Calculated properties

According to DFT-r2SCAN, ordered AlP0.8As0.2 [Imm2, No. 44] (under uniaxial strain of -1% in the [100] direction) has a volume of 20.9 Å³/atom.
According to DFT-PBEsol, SnSi7 [P-4m2] (on the lattice of GeSi7) has an elastic constant C44 of 63.10 GPa, a Poisson's ratio (Hill average) of 0.294, a longitudinal speed of sound in a polycrystal of 7.393 km/s, a transverse speed of sound in a polycrystal of 3.994 km/s and an elastic Debye temperature of 485.4 K.